Computed values

1. InGaZnO$_{4}$ in the amorphous state, Ga atom (bonded to 5 O; to 4 O without the defect; 2.44 Å from the defect) at interstitial H (charge -1; as a hydroxyl; nearest metals Zn at 2.4 Å, Ga at 2.4 Å, Zn at 2.7 Å, In at 3.1 Å and In at 3.3 Å): LAK on r2SCAN geometries (remark: such values missed their lab check; a learned potential made the glass; metals trap two of the electrons, and in HSE06 such forms are almost never as stable as charge +1; includes a lasting rearrangement of the glass) ⁷¹Ga QCC (C_Q) -22.8 MHz
2. amorphous In-Ga oxide (In:Ga = 1:1), Ga atom (bonded to 4 O at 1.83 to 1.89 Å), defect-free, quenched sample 4: LAK on r2SCAN geometries (remark: such values missed their lab check; a learned potential made the glass) ⁷¹Ga QCC (C_Q) -19.1 MHz
3. Ga$_{2}$O$_{3}$ in the amorphous state, Ga atom (bonded to 4 O at 1.81 to 1.90 Å) (the lower in coupling of 2 such), defect-free, quenched sample 1: r2SCAN with semicore states (remark: such values missed their lab check; a learned potential made the glass) ⁷¹Ga QCC (C_Q) -24.5 MHz
4. amorphous oxide with a metal composition of In:Ga:Zn = 2:1:1, Ga atom (bonded to 5 O at 1.90 to 2.02 Å), defect-free, quenched sample 4: DFT (r2SCAN) (remark: such values missed their lab check; a learned potential made the glass) ⁷¹Ga QCC (C_Q) 11.5 MHz, quadrupolar asymmetry parameter η$_{Q}$ 0.32
5. amorphous oxide with a metal composition of In:Ga:Zn = 3:1:2, Ga atom (bonded to 5 O at 1.86 to 2.28 Å), defect-free, quenched sample 2: r2SCAN with semicore states (remark: such values missed their lab check; a learned potential made the glass) ⁷¹Ga QCC (C_Q) -17.8 MHz
6. non-crystalline Ga-Zn oxide of metal composition Ga:Zn = 5:1, Ga atom (bonded to 4 O at 1.82 to 1.86 Å) (the highest in coupling of 3 such), defect-free, quenched sample 1: r2SCAN with semicore states (remark: such values missed their lab check; a learned potential made the glass) ⁷¹Ga QCC (C_Q) 11.3 MHz
7. amorphous oxide with a metal composition of In:Ga:Zn = 1:4:1, Ga atom (with a share of the trapped electrons; neighbours O at 1.86 and 1.94 Å; H at 2.15 Å; nearest metal Zn at 2.40 Å; 2.15 Å from the defect) at an O vacancy holding one H (charge -1; as H on metal; the missing O was bonded to 3 Ga; nearest metals Ga at 1.8 Å, Ga at 2.2 Å, Ga at 2.4 Å, Ga at 2.8 Å and Zn at 3.2 Å): LAK on r2SCAN geometries (remark: such values missed their lab check; a learned potential made the glass; it may ionize in a larger cell; metals trap two of the electrons, and in HSE06 such forms are almost never as stable as charge +1; the sign means little, as η is near 1) ⁷¹Ga QCC (C_Q) 44.3 MHz, quadrupolar asymmetry parameter η$_{Q}$ 0.95
8. amorphous oxide with a metal composition of In:Ga:Zn = 2:2:1, Ga atom (bonded to 5 O; 2.70 Å from the defect) at interstitial H (charge -1; as a hydroxyl; nearest metals Zn at 2.3 Å, Zn at 2.4 Å, Ga at 2.7 Å, Zn at 2.7 Å and Ga at 2.7 Å): DFT (r2SCAN) (remark: such values missed their lab check; a learned potential made the glass; the structure isn't a minimum in HSE06; metals trap two of the electrons, and in HSE06 such forms are almost never as stable as charge +1; the sign means little, as η is near 1) ⁷¹Ga QCC (C_Q) -20.9 MHz, quadrupolar asymmetry parameter η$_{Q}$ 0.93
9. amorphous oxide with a metal composition of In:Ga:Zn = 1:3:6, Ga atom (with a share of the trapped electrons; neighbours O at 1.90, 1.92 and 1.92 Å; nearest metal Zn at 2.45 Å; 1.6 Å from the defect) at an O vacancy (charge 0; the missing O was bonded to 1 Ga and 2 Zn; nearest metals Zn at 1.6 Å, Ga at 1.6 Å, Zn at 2.2 Å, Zn at 2.6 Å and Ga at 3.3 Å): DFT (r2SCAN) (remark: such values missed their lab check; a learned potential made the glass) ⁷¹Ga QCC (C_Q) -22.8 MHz, quadrupolar asymmetry parameter η$_{Q}$ 0.25
10. amorphous oxide with a metal composition of In:Ga:Zn = 4:1:1, Ga atom (bonded to 5 O; 3.93 Å from the defect) at an O vacancy (charge +2; the missing O was bonded to 3 In and 1 Ga; nearest metals In at 2.2 Å, Ga at 2.2 Å, In at 2.4 Å, In at 2.7 Å and Zn at 3.0 Å): HSE06 on r2SCAN geometries (remark: such values missed their lab check; a learned potential made the glass; includes a lasting rearrangement of the glass) ⁷¹Ga QCC (C_Q) 14.2 MHz
11. amorphous oxide with a metal composition of In:Ga:Zn = 1:2:1, Ga atom (bonded to 4 O; 2.49 Å from the defect) at interstitial H (charge -1; as H on metal; nearest metals Zn at 1.7 Å, Ga at 1.9 Å, Ga at 2.5 Å, Ga at 2.8 Å and Zn at 3.1 Å): HSE06 on r2SCAN geometries (remark: such values missed their lab check; a learned potential made the glass; usually not the lowest form at this charge; includes a lasting rearrangement of the glass) ⁷¹Ga QCC (C_Q) 27.4 MHz
12. amorphous In-Ga-Zn oxide (In:Ga:Zn = 1:3:2), Ga atom (with a share of the trapped electrons; neighbours O at 1.86, 1.87 and 1.89 Å; nearest metal Ga at 2.40 Å; 2.95 Å from the defect) at interstitial H (charge -1; as a hydroxyl; nearest metals Zn at 2.6 Å, In at 2.6 Å, In at 2.7 Å, Ga at 3.0 Å and Ga at 3.1 Å): DFT (r2SCAN) (remark: such values missed their lab check; a learned potential made the glass; metals trap two of the electrons, and in HSE06 such forms are almost never as stable as charge +1) ⁷¹Ga QCC (C_Q) -16.5 MHz, quadrupolar asymmetry parameter η$_{Q}$ 0.61